DFT results

r2SCAN+rVV10 gives the reaction GeH3SiH3(g) → GeH3* + SiH3* (dissociative adsorption) at two neighbouring rebonded atoms at a step's foot (bare Si and bare Si) on stepped silicon (001)-(2×1) surface, rebonded SB edge structure, all other surface sites capped by H (4.73 nm² surface cell) (remark: not checked against measurements) a binding energy before reaction (negative if bound) of -0.44 eV and a reaction energy for the lowest-energy site found, from separated reactants to product of -2.73 eV.
rev-vdW-DF2//r2SCAN+rVV10 gives the reaction O-H* + AlMe3 → O-AlMe2* + CH4 (first ligand exchange) on α-cristobalite SiO2(101) with 4.9 single Si-OH groups per nm² (1.63 nm² surface cell) (remark: not checked against measurements) a binding energy before reaction (negative if bound) of -0.93 eV, a reaction energy ΔE, separated reactants → separated products of -2.29 eV, an E_rxn at the most stable site found (separated products vs. separated reactants) of -2.52 eV, a reaction energy ΔE, separated reactants → adsorbed products (before desorption) of -2.43 eV and a desorption energy of the gaseous product of 0.14 eV.
HSE06-D3(BJ)//r2SCAN+rVV10 predicts that the reaction GeH4(g) → GeH3* + H* (dissociative adsorption) at the two atoms of one dimer (bare Ge and bare Ge) on biaxially strained (−3.0%) clean Ge(001)-(2×1) (2.41 nm² surface cell) (remark: not checked against measurements) has a binding energy before reaction (negative if bound) of -0.45 eV and an overall reaction energy, from the separated reactants to the product of -1.73 eV.
HSE06-D3(BJ)//r2SCAN+rVV10 predicts that the ligand transfer F* + SiCl4 → Cl* + SiFCl3, which hands Cl to a top Al atom (originally bonded to 3 O and 3 F) on fluorinated α-Al2O3(0001) with 15.3 F/nm² (1.37 nm² surface cell) (remark: not checked against measurements) has an initial-state adsorption energy E_ads (negative values indicate binding) of -0.44 eV and an energy change of reaction at infinite separation of reactants and products, using the lowest-energy form of the surface found of 0.52 eV.
RPBE//r2SCAN+rVV10 predicts that the reaction Si3H8(g) → SiH(SiH3)2* + H* (dissociative adsorption; SiH(SiH3)2 goes to the Ge atom and H to the Si atom) at the two atoms of one dimer (bare Si and bare Ge) on unpassivated, adsorbate-free Si(001) surface, 2×1 (2.36 nm² surface cell) (remark: not checked against measurements) has a binding energy before reaction (negative if bound) of 0.14 eV and an overall reaction energy, from the separated reactants to the product of -1.17 eV.